First-principles data

MnGaGe (P4/nmm) | DFT-r2SCAN | DOS within ~0.4 eV of E_F: 0.451 states/eV per atom | spin polarization near E_F: -19.31 % | Hill-averaged shear modulus G_H: 51.37 GPa | Hill Young's modulus E_H: 114.3 GPa | elastic stiffness constant C11: 86.41 GPa | elastic stiffness constant C12: 5.90 GPa
Sn2Au3Ca2 (No. 12) | r2SCAN+rVV10 | DOS within ~0.4 eV of E_F: 0.299 states/eV per atom
PdSrP (No. 198), point defect In_Pd, 1 of 8 replaced | DFT-HSE06 | DOS within ~0.4 eV of E_F: 0.342 states/eV per atom
PtRhY (No. 74), neutral point defect Y_Pt, 36-atom supercell | rev-vdW-DF2 | DOS within ~0.4 eV of E_F: 0.730 states/eV per atom
HgSn2Pb3Te6 (No. 6), point defect As_Te (next to 5 Pb and 1 Sn), 1 of 12 replaced | DFT-r2SCAN (remark: doubtful: the cells may differ in a second way, such as a distortion that only some of them made, so their differences needn't come from the stated change) | DOS within ~0.4 eV of E_F: 0.288 states/eV per atom
Ca6Zn5Ga (Cmmm), neutral Ca vacancy (next to 1 Ga and 7 Zn), 36-atom cell | DFT-PBEsol | DOS within ~0.4 eV of E_F: 0.622 states/eV per atom
Ca2Ag3Ga4Al (P-4m2) | HSEsol | DOS within ~0.4 eV of E_F: 0.356 states/eV per atom
NiFe3Ti4 (No. 47), point defect Ta_Ti (next to 8 Fe), 1 of 16 replaced | r2SCAN+SOC | DOS within ~0.4 eV of E_F: 0.753 states/eV per atom
Sn4Ru4Sr3 (No. 217), point defect Pb_Sn, dopant: Pb, 25% | r2SCAN+rVV10 | DOS within ~0.4 eV of E_F: 0.659 states/eV per atom
W2Ru3Ir3 (P-6m2), neutral Ir vacancy, 24-atom cell | DFT-PBEsol | DOS within ~0.4 eV of E_F: 0.692 states/eV per atom
CuSbSnS4 (No. 74), point defect Pb_Sb, 1 of 4 replaced | DFT-PBEsol | DOS within ~0.4 eV of E_F: 0.282 states/eV per atom
NbFeF6 (No. 225), neutral point defect V_Fe, 32-atom supercell | r2SCAN+rVV10 (remark: doubtful: the run may have ended in a false, metastable or unconverged electronic or spin state) | DOS within ~0.4 eV of E_F: 0.331 states/eV per atom | spin polarization near E_F: -99.99 %